Computed values

Cu2GeO4 (I4_1/amd), temperature: 300 by Boltzmann equation in PET-OMat, on a structure that the potential relaxed and DFT didn't → mean LTC at 300 K (phonon Boltzmann equation, machine-learned force field) 13.72 W/m·K, lattice thermal conductivity along the most conductive direction at 300 K from the Boltzmann transport equation with a machine-learned potential 18.79 W/m·K, MLIP-BTE phonon thermal conductivity at 300 K, minimised over all directions 3.56 W/m·K, κph anisotropy ratio (max/min, 300 K, MLFF + BTE) 5.28, directionally averaged lattice thermal conductivity κL of the isotopically pure crystal at 300 K from the phonon BTE with an ML potential 13.95 W/m·K, MLIP-BTE average phonon linewidth normalized by frequency at 300 K 1.30 %
Mn2ClF3 (P4/m), temperature: 300 by Boltzmann equation in PET-OMat, on a structure that the potential relaxed and DFT didn't → mean LTC at 300 K (phonon Boltzmann equation, machine-learned force field) 2.66 W/m·K, lattice thermal conductivity along the most conductive direction at 300 K from the Boltzmann transport equation with a machine-learned potential 5.10 W/m·K, MLIP-BTE phonon thermal conductivity at 300 K, minimised over all directions 1.44 W/m·K, κph anisotropy ratio (max/min, 300 K, MLFF + BTE) 3.56, directionally averaged lattice thermal conductivity κL of the isotopically pure crystal at 300 K from the phonon BTE with an ML potential 2.66 W/m·K, MLIP-BTE average phonon linewidth normalized by frequency at 300 K 3.88 %
CaGa2Al2As4 (P-3m1), temperature: 300 by Boltzmann equation in PET-MAD, on a structure that the potential relaxed and DFT didn't → mean LTC at 300 K (phonon Boltzmann equation, machine-learned force field) 12.85 W/m·K, lattice thermal conductivity along the most conductive direction at 300 K from the Boltzmann transport equation with a machine-learned potential 15.30 W/m·K, MLIP-BTE phonon thermal conductivity at 300 K, minimised over all directions 7.96 W/m·K, κph anisotropy ratio (max/min, 300 K, MLFF + BTE) 1.92, directionally averaged lattice thermal conductivity κL of the isotopically pure crystal at 300 K from the phonon BTE with an ML potential 13.05 W/m·K, MLIP-BTE average phonon linewidth normalized by frequency at 300 K 0.70 %
CuAu-I GaAlAs2, temperature: 300 by Boltzmann equation in PET-MAD, on a structure that the potential relaxed and DFT didn't → mean LTC at 300 K (phonon Boltzmann equation, machine-learned force field) 39.84 W/m·K, lattice thermal conductivity along the most conductive direction at 300 K from the Boltzmann transport equation with a machine-learned potential 41.26 W/m·K, MLIP-BTE phonon thermal conductivity at 300 K, minimised over all directions 36.99 W/m·K, κph anisotropy ratio (max/min, 300 K, MLFF + BTE) 1.12, directionally averaged lattice thermal conductivity κL of the isotopically pure crystal at 300 K from the phonon BTE with an ML potential 40.55 W/m·K, MLIP-BTE average phonon linewidth normalized by frequency at 300 K 0.37 %; vs measured: Al0.5Ga0.5As (alloy, F-43m): thermal conductivity 11 W/(m K) (alloy)
InS (I4/m), temperature: 300 by Boltzmann equation in PET-MAD, on a structure that the potential relaxed and DFT didn't → mean LTC at 300 K (phonon Boltzmann equation, machine-learned force field) 5.39 W/m·K, lattice thermal conductivity along the most conductive direction at 300 K from the Boltzmann transport equation with a machine-learned potential 10.59 W/m·K, MLIP-BTE phonon thermal conductivity at 300 K, minimised over all directions 2.79 W/m·K, κph anisotropy ratio (max/min, 300 K, MLFF + BTE) 3.80, directionally averaged lattice thermal conductivity κL of the isotopically pure crystal at 300 K from the phonon BTE with an ML potential 5.40 W/m·K, MLIP-BTE average phonon linewidth normalized by frequency at 300 K 1.17 %
YPtSb (F-43m), temperature: 300 by Boltzmann equation in PET-MAD, on a structure that the potential relaxed and DFT didn't → mean LTC at 300 K (phonon Boltzmann equation, machine-learned force field) 3.66 W/m·K, lattice thermal conductivity along the most conductive direction at 300 K from the Boltzmann transport equation with a machine-learned potential 3.66 W/m·K, MLIP-BTE phonon thermal conductivity at 300 K, minimised over all directions 3.66 W/m·K, κph anisotropy ratio (max/min, 300 K, MLFF + BTE) 1.00, directionally averaged lattice thermal conductivity κL of the isotopically pure crystal at 300 K from the phonon BTE with an ML potential 3.67 W/m·K, MLIP-BTE average phonon linewidth normalized by frequency at 300 K 1.75 %
CdGe8Se2 (P-3m1), temperature: 300 by Boltzmann equation in PET-MAD, on a structure that the potential relaxed and DFT didn't (remark: without scattering by electrons) → mean LTC at 300 K (phonon Boltzmann equation, machine-learned force field) 6.28 W/m·K, lattice thermal conductivity along the most conductive direction at 300 K from the Boltzmann transport equation with a machine-learned potential 7.52 W/m·K, MLIP-BTE phonon thermal conductivity at 300 K, minimised over all directions 3.80 W/m·K, κph anisotropy ratio (max/min, 300 K, MLFF + BTE) 1.98, directionally averaged lattice thermal conductivity κL of the isotopically pure crystal at 300 K from the phonon BTE with an ML potential 6.64 W/m·K, 300 K lattice thermal conductivity (LTC) along a from the Peierls–Boltzmann equation using a machine-learned potential 7.52 W/m·K
Fr2Si4O9 (P-1), temperature: 300 by Boltzmann equation in PET-MAD, on a structure that the potential relaxed and DFT didn't → mean LTC at 300 K (phonon Boltzmann equation, machine-learned force field) 0.73 W/m·K, lattice thermal conductivity along the most conductive direction at 300 K from the Boltzmann transport equation with a machine-learned potential 0.98 W/m·K, MLIP-BTE phonon thermal conductivity at 300 K, minimised over all directions 0.32 W/m·K, κph anisotropy ratio (max/min, 300 K, MLFF + BTE) 3.09, directionally averaged lattice thermal conductivity κL of the isotopically pure crystal at 300 K from the phonon BTE with an ML potential 0.74 W/m·K, MLIP-BTE average phonon linewidth normalized by frequency at 300 K 6.32 %